Calculated properties

r2SCAN+rVV10//rev-vdW-DF2 run on cyclo[CH(SiI3)CHCHCHCH] adsorbate on Ni-terminated Ni2Si(100) in the δ phase (setting with b < a < c) (remark: the same calculation in rev-vdW-DF2 missed its lab check on binding energies) finished: harmonic free energy of adsorption at 10 Pa (200 °C) = -1.40 eV, harmonic free energy of adsorption at 10 Pa (300 °C) = -1.08 eV, harmonic free energy of adsorption at 10 Pa (400 °C) = -0.76 eV
PBEsol on r2SCAN geometries run on extra indium atom in fluorosilicate glass (SiOF) with F content of 7%, charge +3, Fermi level at mid-gap, mean over cells' lowest sites (remark: not checked against measurements; the glass is a bond-switching model) finished: solution energy (against bulk In) = 7.33 eV, solution energy (against a free In atom) = 4.61 eV
transition-state theory on RPBE//r2SCAN+rVV10 run on β-Si3N4(0001) surface with 6.0 NH2/nm² and 6.0 NH/nm², reaction N-H* + N-Si(SiCl3)Cl2* → (N)2Si(SiCl3)Cl* + HCl (later ligand exchange; following N-H* + Si2Cl6 → N-Si(SiCl3)Cl2* + HCl; the grafted Si is bonded to one NH of the surface; SiCl3 = trichlorosilyl), 1.50 nm² cell (remark: r2SCAN+rVV10 missed its lab check on barriers; may be largely strain; the products lie above the transition state; the saddle may be that of another motion) finished: log10 of the rate constant of crossing the barrier in s⁻¹ (100 °C) = -5.1, log10 of the rate constant of crossing the barrier in s⁻¹ (200 °C) = -1.1, log10 of the rate constant of crossing the barrier in s⁻¹ (300 °C) = 1.6, log10 of the rate constant of crossing the barrier in s⁻¹ (400 °C) = 3.5
PBE0-D3(BJ)//ωB97X-D3(BJ) run on reaction CF3CHFCHF2(g) + e⁻ → CF3CHFCHF⁻(g, rearranged) + F(g), parent molecule: 1,1,1,2,3,3-hexafluoropropane (remark: not checked against measurements) finished: thermochemical threshold energy at 0 K = 2.28 eV
LDA on r2SCAN geometries run on hexagonal tungsten monocarbide (WC) [P-6m2], slip by 1/3[11-20] on the (0001) plane (remark: not checked against measurements) finished: unstable stacking fault energy (also relaxed sideways) = 2903 mJ/m²
DD-PBE0 on r2SCAN+rVV10 cells run on amorphous Y2Si2O7 (remark: a learned potential made the glass) finished: calculated gap with tail states = 7.46 eV
r²SCAN run on monoclinic Ga2O3 (β phase, C2/m) with a substitutional Ta density of 9.5×10²⁰/cm³ (2.5% of the Ga lattice sites), periodic array of neutral dopants, site beside 6 O, at the undoped r2SCAN lattice, no spin-orbit coupling (remark: not checked against measurements) finished: shift of the valence band edge on doping (aligned at the host's cores) = -0.046 eV, spectral weight kept by the valence band edge = 96 %, share of the valence band edge on Ta = 0.0 %, spin splitting of the valence band edge (minority minus majority) = 0.001 eV, shift of the conduction band edge on doping (aligned at the host's cores) = 0.004 eV, spectral weight kept by the conduction band edge = 93 %
rev-vdW-DF2//r2SCAN+rVV10 run on bare W(110) slab, reaction Mo(CO)6 → Mo(CO)5* + CO* at a full inhibitor layer of 3-hexyne (bound by hexyne → C6H9* + ½ H2; 3.4 per nm²), 1.48 nm² cell (remark: not checked against measurements; other bonds change too) finished: reaction energy (from the separated reactants to the adsorbed products) = 0.78 eV
r2SCAN+rVV10 + harmonic transition-state theory on rescaled rev-vdW-DF2 geometries and vibrations run on boron diffusion from below toward the Cu(111) surface, 2.0 B atoms/nm², from its most stable site 2.15 to 4.3 Å deep to that up to 2.15 Å deep (remark: not checked against measurements) finished: log10 of the rate constant in s⁻¹ (200 °C) = 2.3, log10 of the rate constant in s⁻¹ (300 °C) = 4.2, log10 of the rate constant in s⁻¹ (400 °C) = 5.6
PBE0-D3(BJ)//ωB97X-D3(BJ) run on gas-phase ion-pair formation e⁻ + Ge(O)Me → GeMe⁺ + O⁻ + e⁻ (remark: not checked against measurements) finished: thermochemical threshold energy at 0 K = 10.21 eV
PBE0-D3(BJ)/SMD//B3LYP-D4 run on Si(NH2)2(OH)-NHSiH3 + H2O reaction in aqueous solution (Si–N cleavage, silicon nitride cluster model), 3 further explicit waters, in pure water, associative path (remark: this method missed its lab check) finished: Gibbs energy of the reactant complex relative to the separated reactants (25 °C) = 14.1 kJ/mol, Gibbs energy of the first transition state relative to the separated reactants (Si-O forms, 25 °C) = 59.3 kJ/mol, Gibbs energy of the first intermediate relative to the separated reactants (adduct, 25 °C) = 54.4 kJ/mol, Gibbs energy of the second intermediate relative to the separated reactants (adduct, 25 °C) = -6.3 kJ/mol, Gibbs energy of the third transition state relative to the separated reactants (H transfer, 25 °C) = 22.3 kJ/mol, Gibbs energy of the third intermediate relative to the separated reactants (adduct, 25 °C) = 23.3 kJ/mol
r2SCAN+rVV10 run on ScF3 (100) facet at its site of sixfold coordination, top Sc atom (originally bonded to 6 F) carrying 2 I (the surface has 2 F fewer), 1.62 nm² cell finished: Bader charge of the Sc atom = 2.15 e, total Bader charge of the ligands = -1.27 e, outward displacement of the Sc atom = -0.26 Å, length of the Sc atom's shortest bond to the surface = 2.00 Å, number of the Sc atom's remaining bonds to the surface = 4
r2SCAN with HSE06 band edges run on tetragonal ordered Ge0.25Si0.75 [P-4m2], Ti interstitial, an ordered alloy (remark: a lower state may be missing; this method missed its lab check) finished: lowest stable charge = 0.00 e
CCSD(T)//ωB97X-D3(BJ) run on reaction C3F3(g) → CFCCF(g) + F(g), parent molecule: trifluoropropargyl radical (remark: not checked against measurements; a ground state's spin is unsure) finished: bond dissociation energy at 0 K = 4.57 eV
LAK ΔSCF on r2SCAN geometries run on amorphous InGaZnO4 quenched at 270 K/ps, O atom (neighbours Zn at 1.86 Å (which has 3 O), Ga at 1.92 Å (4 O), Zn at 2.14 Å (5 O), In at 2.27 Å (5 O); 3.47 Å from the defect) at an O vacancy (charge +2; the missing O was bonded to 1 In and 2 Zn; nearest metals Zn at 2.6 Å, Zn at 2.7 Å, In at 3.1 Å, Zn at 3.5 Å and Ga at 3.6 Å) (remark: not checked against measurements; a learned potential made the glass; includes a lasting rearrangement of the glass; without the cell's charged background, about 0.2 eV higher per unit of positive charge) finished: core-level O 1s binding-energy shift (relative to its element's mean in the defect-free film) = 1.01 eV
GGA-PBEsol run on hydroxylated monoclinic HfO2(001) (bridging OH density 7.6 nm⁻²), band of the bend of OH bonded to two Hf (the 2nd highest in wavenumber of 3 such; 4 modes per cell) at the reacting site before the step O-H* + HfCl4 → O-HfCl3* + HCl, 1.1 nm² cell (remark: such values missed their lab check in r2SCAN+rVV10) finished: harmonic wavenumber (intensity-weighted mean) = 661 cm-1